Relaxed structures from a DFT study of interstitial H near the interface of orthorhombic Hf0.5Zr0.5O2(100) on amorphous SiO2

They can include metastable forms and reference structures, such as a clean host or a free molecule. Learned potentials proposed many of the starting structures, and made any amorphous part.

A periodic cell (HHf50O348Si74Zr50, charge +1), relaxed in HSE06:
523
Lattice="11.3553 11.343 0 -11.2586 11.343 0 0 0 25.8547" pbc="T T T"
O -1.61 7.98 0.022
O -1.569 19.322 0.023
O -0.096 10.25 0.058
O -0.058 21.596 0.059
O 2.885 5.999 0.159
O -6.349 7.644 0.237
O 4.958 7.65 0.244
O -4.507 12.402 0.18
O 6.794 12.41 0.185
O 2.931 17.34 0.168
O 0.354 6.778 0.322
O -4.035 8.841 0.255
O 7.271 8.847 0.271
O -1.939 13.228 0.289
O 9.363 13.231 0.293
O 0.394 18.119 0.325
O -8.855 10.918 0.375
O 2.46 10.923 0.385
O -6.352 15.477 0.417
O 4.949 15.475 0.417
Zr -2.185 4.122 0.958
Hf 1.1 4.972 0.959
Zr -8.843 13.171 0.961
Zr 2.468 13.174 0.957
Zr -2.14 15.462 0.959
Hf 1.144 16.311 0.953
Hf -7.746 9.289 1.053
Hf 3.564 9.295 1.068
Zr -0.006 8.588 1.206
Zr 0.037 19.932 1.205
Zr 4.649 5.841 1.301
Zr -4.467 10.682 1.281
Zr 6.836 10.692 1.288
Zr 4.7 17.183 1.302
Hf -3.074 7.394 1.403
Hf -0.79 11.942 1.441
Hf 10.511 11.943 1.443
Hf -5.339 14.121 1.369
Hf 5.965 14.125 1.373
Hf -3.029 18.737 1.411
O -2.51 10.744 1.755
O 8.792 10.746 1.761
O -7.013 12.958 1.788
O 4.295 12.956 1.793
O -0.391 3.711 1.852
O -4.713 6.204 1.877
O 1.865 8.457 1.898
O -0.346 15.054 1.852
O -4.669 17.548 1.884
O 1.909 19.803 1.892
O -5.985 10.09 2.403
O 5.328 10.09 2.418
O -3.567 14.67 2.44
O 2.069 14.75 2.447
O 7.742 14.67 2.44
O 0.931 1.09 2.463
O 2.021 3.404 2.455
O 0.984 12.434 2.464
O -2.414 5.611 2.593
O -1.397 7.929 2.566
O -2.37 16.953 2.597
O -1.35 19.272 2.568
O 3.209 5.585 2.662
O -7.15 7.92 2.66
O 4.16 7.919 2.673
O -0.272 10.228 2.696
O 3.261 16.931 2.665
O -0.228 21.572 2.697
O -4.778 12.365 2.752
O 6.528 12.367 2.756
O 0.712 6.152 2.941
O 0.759 17.496 2.942
O -3.816 8.697 2.957
O 7.493 8.687 2.975
O 3.022 10.743 3.035
O -8.29 10.75 3.031
O -5.96 15.385 3.014
O 5.348 15.388 3.01
O -1.51 1.63 3.112
O -1.46 12.972 3.109
Zr 0.261 2.848 3.62
Zr 2.426 7.326 3.62
Zr -6.664 11.852 3.611
Zr 4.646 11.852 3.619
Zr 0.31 14.192 3.617
Zr 2.473 18.67 3.614
Zr -4.244 5.117 3.654
Zr -2.035 9.695 3.721
Zr 9.268 9.696 3.728
Zr -4.199 16.461 3.658
Hf 3.436 4.078 4.022
Hf -0.996 6.3 4.019
Hf -5.652 8.592 3.957
Hf 5.655 8.593 3.971
Hf -10.047 10.882 3.982
Hf 1.264 10.882 3.984
Hf -3.303 13.159 4.022
Hf 8.004 13.158 4.026
Hf 3.482 15.423 4.019
Hf -0.949 17.645 4.019
O -0.949 4.248 4.531
O -5.464 6.539 4.477
O 5.84 6.538 4.49
O 1.269 8.797 4.513
O -3.189 11.109 4.532
O 8.115 11.107 4.541
O -7.739 13.337 4.47
O 3.567 13.336 4.471
O -0.905 15.592 4.529
O 1.317 20.143 4.512
O 0.521 1.283 5.03
O -6.229 10.345 5.02
O 5.077 10.348 5.036
O 0.571 12.627 5.03
O 2.766 5.818 5.127
O -1.721 8.095 5.056
O -3.949 14.907 5.067
O 7.359 14.906 5.065
O 2.812 17.163 5.122
O -1.677 19.44 5.061
O 1.693 3.551 5.244
O -2.822 5.827 5.223
O 1.739 14.896 5.234
O -2.778 17.174 5.229
O -7.346 8.08 5.264
O 3.961 8.083 5.277
O -0.579 10.378 5.272
O -5.048 12.642 5.349
O 6.256 12.64 5.349
O -0.532 21.722 5.279
O 0.199 6.536 5.72
O -4.322 8.829 5.66
O 6.979 8.83 5.679
O -8.818 11.098 5.712
O 2.488 11.095 5.718
O -6.56 15.613 5.726
O 4.747 15.612 5.714
O 0.245 17.883 5.718
O -2.071 13.378 5.756
O 9.235 13.375 5.759
Zr -2.189 4.086 6.297
Zr 4.577 6.348 6.285
Zr 0.089 8.632 6.267
Zr -4.438 10.887 6.278
Zr 6.863 10.893 6.291
Zr -8.943 13.141 6.28
Zr 2.37 13.145 6.281
Zr -2.138 15.43 6.294
Zr 4.633 17.688 6.278
Zr 0.134 19.976 6.268
Hf -3.174 7.431 6.584
Hf -7.65 9.679 6.598
Hf 3.66 9.686 6.618
Hf -0.878 11.979 6.599
Hf 10.423 11.978 6.609
Hf -3.126 18.779 6.592
Hf 1.37 5.139 6.661
Hf -5.391 14.225 6.664
Hf 5.916 14.228 6.663
Hf 1.422 16.486 6.653
O -4.871 6.254 7.112
O 1.932 8.574 7.143
O -4.83 17.599 7.127
O 1.977 19.92 7.14
O -0.354 3.993 7.18
O 8.685 10.847 7.188
O -2.62 10.859 7.181
O -7.118 13.107 7.186
O 4.192 13.103 7.195
O -0.304 15.342 7.175
O 0.832 1.145 7.593
O -1.404 7.967 7.641
O -5.9 10.245 7.632
O 0.883 12.49 7.592
O -1.36 19.316 7.645
O 3.152 5.669 7.703
O 5.415 10.244 7.66
O -3.627 14.793 7.726
O 7.685 14.788 7.722
O 3.2 17.017 7.691
O -2.522 5.701 7.841
O -0.261 10.228 7.823
O -2.479 17.048 7.841
O -0.211 21.573 7.834
O -7.03 7.993 7.864
O 4.276 7.994 7.884
O 2.048 14.75 7.934
O 1.991 3.41 7.96
O -4.733 12.514 7.985
O 6.578 12.515 7.989
O 0.77 6.285 8.345
O -3.774 8.593 8.312
O 7.527 8.577 8.344
O 0.813 17.636 8.34
O -1.525 1.769 8.428
O -8.232 10.835 8.366
O 3.079 10.839 8.374
O -1.47 13.115 8.415
O 5.305 15.324 8.415
O -6.005 15.318 8.453
Zr -4.354 5.23 8.903
Zr 2.504 7.445 8.883
Zr -2.067 9.748 8.874
Zr 9.233 9.751 8.886
Zr -6.521 11.981 8.938
Zr 0.247 14.24 8.94
Zr -4.315 16.59 8.898
Zr 2.556 18.792 8.875
Zr 0.174 2.892 8.952
Zr 4.8 11.994 8.96
Hf -10.078 10.84 9.146
Hf 1.229 10.838 9.142
Hf -1.088 6.435 9.177
Hf -1.043 17.776 9.174
Hf 3.421 4.052 9.347
Hf -5.589 8.716 9.264
Hf 5.708 8.714 9.3
Hf -3.296 13.268 9.32
Hf 3.484 15.396 9.34
Hf 7.988 13.281 9.354
O -5.585 6.627 9.678
O 5.686 6.602 9.705
O 1.226 8.786 9.66
O 1.291 20.145 9.675
O -0.974 4.374 9.837
O -0.941 15.709 9.815
O -2.985 11.294 9.968
O 8.316 11.29 9.985
O -7.706 13.33 9.968
O 3.598 13.329 9.995
O 0.663 1.23 10.102
O 0.699 12.577 10.099
O -1.691 8.175 10.229
O -6.103 10.479 10.215
O 5.184 10.483 10.247
O 2.795 17.187 10.25
O -1.653 19.512 10.236
O 2.744 5.84 10.278
O -2.88 5.991 10.396
O -0.578 10.396 10.36
O -3.962 15.055 10.418
O 7.366 15.065 10.408
O -2.843 17.324 10.401
O -0.524 21.738 10.368
O -7.402 8.211 10.536
O 3.904 8.223 10.567
O -5.04 12.795 10.624
O 6.256 12.815 10.634
O 1.664 14.907 10.617
O 1.623 3.558 10.658
O -4.267 8.983 10.93
O 0.023 6.582 11.008
O 7.015 8.965 10.979
O 4.727 15.671 11.041
O 0.058 17.906 11.007
O -2.132 2.232 11.148
O 2.269 10.866 11.118
O -2.098 13.578 11.135
O -6.639 15.611 11.149
O -8.945 10.911 11.164
Zr 0.14 8.691 11.449
Zr 4.527 17.761 11.428
Zr 0.164 20.016 11.445
Zr -2.263 4.299 11.492
Zr 4.439 6.436 11.467
Zr -9.056 12.939 11.501
Zr 2.234 12.916 11.507
Zr -2.182 15.637 11.483
Zr -4.553 10.956 11.673
Zr 6.744 10.99 11.687
Hf -1.266 11.775 11.658
Hf 10.036 11.768 11.67
Hf -3.054 7.583 11.823
Hf 1.304 16.634 11.844
Hf -3.029 18.91 11.842
Hf 1.225 5.295 11.864
Hf -5.276 14.378 11.963
O -4.91 6.426 12.147
O 6.375 6.393 12.149
Hf 5.959 14.407 12.109
O 1.831 8.271 12.296
Hf -7.946 9.473 12.307
Hf 3.349 9.551 12.322
O 1.855 19.592 12.284
O -0.444 4.015 12.527
O -0.379 15.361 12.505
O 0.297 1.506 12.598
O 8.46 11.14 12.599
O -2.851 11.15 12.585
O 0.325 12.853 12.591
O 3.08 17.193 12.825
O 2.994 5.831 12.886
O -1.41 8.216 12.88
O -0.351 10.363 12.94
O -1.377 19.551 12.885
O -0.295 21.69 12.942
O -2.525 5.838 12.983
O -6.21 10.538 13.036
O 3.522 12.336 12.954
O -7.688 12.691 12.986
O -2.476 17.155 12.989
O 5.178 10.408 13.092
O 6.132 12.629 13.136
O -6.672 7.807 13.156
O 4.618 7.751 13.199
O -5.123 12.717 13.16
O -3.821 15.166 13.208
O 7.495 15.196 13.223
O 1.864 3.339 13.343
O 1.951 14.642 13.259
Si 0.253 2.879 13.42
Si 0.34 14.236 13.402
O -4.017 8.356 13.5
Si 6.098 7.229 13.576
Si -5.186 7.297 13.553
O 7.309 8.234 13.589
O 4.579 14.774 13.563
O 0.756 5.934 13.757
Si 4.841 11.868 13.785
Si -6.444 11.989 13.768
O 0.87 17.213 13.761
O -6.704 14.998 13.873
Si -0.984 9.315 14.021
Si -0.924 20.643 14.024
Si -3.497 5.198 14.138
Si -3.442 16.495 14.128
O -8.608 9.904 14.151
O 2.702 9.91 14.183
Si 2.215 6.198 14.339
Si 2.342 17.493 14.312
Si 3.217 14.872 14.38
H -6.193 15.644 14.392
Si 3.015 3.57 14.525
O -4.811 6.086 14.601
O -4.842 17.284 14.579
O 0.298 8.777 14.823
O 0.36 20.083 14.808
O -0.314 2.659 14.864
O -0.219 14.046 14.853
O -2.121 9.618 15.129
O 9.212 9.619 15.142
O 2.514 7.505 15.205
Si 1.862 8.995 15.194
O 2.954 16.255 15.162
O 2.6 18.821 15.167
Si 1.929 20.303 15.16
O 2.748 4.96 15.267
O 4.799 12.032 15.407
O -6.504 12.095 15.399
O -2.626 5.015 15.479
O 2.901 13.712 15.466
O -2.597 16.355 15.488
O -8.442 13.724 15.577
O -10.922 11.641 15.998
O 0.375 11.659 15.983
Si -0.291 1.761 16.21
Si -0.211 13.14 16.189
Si -7.159 13.195 16.417
Si 4.133 13.185 16.367
O -1.806 7.374 16.452
O 5.081 14.506 16.532
O -1.752 18.707 16.451
Si -2.116 8.961 16.628
O 9.518 12.911 16.616
O -1.768 12.974 16.578
O -6.227 14.534 16.588
Si -2.035 20.297 16.636
Si -1.921 5.79 16.729
O 1.766 9.603 16.71
Si -1.868 17.125 16.731
O 1.851 20.914 16.675
O -0.476 16.366 17.047
O -0.531 5.028 17.06
Si 0.513 10.526 17.159
Si 0.611 21.836 17.153
O 0.498 2.643 17.309
O 0.583 14.001 17.299
O 7.513 14.424 17.319
O -3.54 9.157 17.427
O 7.806 9.158 17.443
O -0.881 9.702 17.39
O -3.785 14.407 17.359
O -0.784 21.015 17.396
Si 6.055 14.934 17.75
Si -5.228 14.934 17.806
O -7.562 12.728 17.911
O 3.701 12.746 17.87
Si -2.557 13.518 17.871
Si 8.707 13.519 17.871
Si -0.26 3.822 18.123
O -2.711 5.585 18.103
Si -0.182 15.171 18.116
O 6.111 16.508 18.145
O -2.648 16.918 18.113
O -5.174 16.51 18.187
O -10.406 11.307 18.511
O 0.789 11.37 18.514
O -1.609 3.11 18.701
O -3.119 12.263 18.694
O 8.087 12.305 18.717
O -1.524 14.451 18.707
Si -4.251 8.92 18.898
Si 7.095 8.923 18.911
Si -4.005 5.816 19.003
O 5.574 14.1 19.042
Si -3.924 17.163 19.035
O -5.702 14.089 19.091
O -5.862 9.066 19.196
O 5.481 9.057 19.193
O 0.633 4.324 19.342
O -4.023 7.386 19.294
O 7.332 7.39 19.319
Si 4.274 13.194 19.34
O 0.705 15.691 19.33
Si -7.002 13.181 19.386
O 1.28 6.88 19.685
O 1.318 18.249 19.701
O -3.534 9.956 19.908
O 7.807 9.964 19.919
O 0.598 9.363 20.02
Si 0.308 10.932 19.995
O 10.08 11.271 20.042
Si -2.808 11.388 20.011
Si 8.502 11.414 19.994
Si 0.371 22.29 19.979
O 4.734 11.881 20.133
O 0.587 20.714 20.1
O -1.247 11.182 20.194
O -6.542 11.87 20.173
O -3.87 5.061 20.415
Si 1.147 5.423 20.375
O -8.234 8.726 20.427
O 3.102 8.686 20.412
O -7.964 13.993 20.416
O 3.318 14.001 20.385
O -3.798 16.404 20.447
Si 1.208 16.782 20.375
Si 1.56 8.217 20.557
Si -6.629 8.789 20.621
Si 4.702 8.787 20.614
Si 1.587 19.577 20.589
O 2.613 5.074 20.92
O 2.679 16.437 20.911
O 1.054 11.744 21.153
O -10.279 11.775 21.153
O -6.193 15.714 21.238
O 5.116 15.673 21.237
O -3.305 12.227 21.271
O 8.075 12.209 21.306
Si 3.557 3.902 21.448
O -6.123 7.439 21.361
O 5.222 7.45 21.368
Si 3.597 15.238 21.43
O 0.18 5.525 21.673
O -6.257 9.923 21.721
O 5.055 9.941 21.696
Si 4.733 11.51 21.713
Si 6.622 15.947 21.698
Si -4.686 15.957 21.719
O 0.238 16.859 21.674
Si -6.576 11.492 21.751
O 1.051 7.948 22.076
O 1.113 19.278 22.112
O -4.062 14.589 22.279
O 7.282 14.593 22.254
O -8.007 11.756 22.389
O 3.319 11.775 22.388
Si 7.298 13 22.439
O 5.807 12.395 22.53
Si -4.033 12.995 22.451
Si -9.578 11.985 22.577
Si 1.743 11.974 22.578
O -5.517 12.377 22.588
O -4.808 5.76 22.832
Si 0.454 6.633 22.83
Si 0.503 17.957 22.843
Si -5.838 7.01 22.899
Si 5.482 7.024 22.91
O -4.752 17.11 22.856
O 3.348 3.664 23.042
O 3.375 15.002 23.023
O 1.381 2.117 23.172
O 1.42 13.444 23.172
O 4.105 6.688 23.667
O -0.897 6.77 23.697
O -10.087 10.909 23.688
O 1.246 10.896 23.692
O 4.148 18.01 23.668
O -0.854 18.101 23.699
O -5.128 8.204 23.756
O 6.188 8.219 23.768
O -3.166 12.741 23.799
O 8.129 12.747 23.807
O 1.627 6.239 23.852
O 1.668 17.553 23.87
Si 2.492 2.839 24.146
Si 2.531 14.179 24.137
Si 2.839 6.947 24.673
Si 2.885 18.276 24.674
O -7.961 13.074 24.981
O 3.346 13.079 24.977
O 2.68 8.471 25.182
O 2.726 19.804 25.172
Si -1.104 6.441 25.284
Si -5.416 8.669 25.257
Si 5.892 8.677 25.269
Si -10.167 11.09 25.274
Si 1.152 11.086 25.276
Si -3.319 13.243 25.299
Si 7.981 13.25 25.304
Si -1.064 17.782 25.288
O 1.864 3.571 25.507
O -0.616 4.798 25.544
O 1.905 14.913 25.498
O -0.575 16.138 25.544
O -6.085 10.093 25.642
O 5.223 10.1 25.655
O -3.809 14.741 25.663
O 7.495 14.749 25.667
O 0.591 1.211 25.799
O -2.652 5.894 25.835
O 0.645 12.55 25.797
O -2.61 17.236 25.842
